{"formula": "PbBr3", "sg": "C2/m", "case": "+2.25% shear strain between [100] and [010]", "xc": "rev-vdW-DF2", "energy relative to the unstrained cell [meV/atom]": 0.722, "shear stress [GPa]": 0.233}